Simulation summary

r2SCAN gives the (001) facet of Ge1 Mg1 Y1 (#139) (7.6 Å thick layer) (remark: doubtful) a work function φ of 2.8 eV.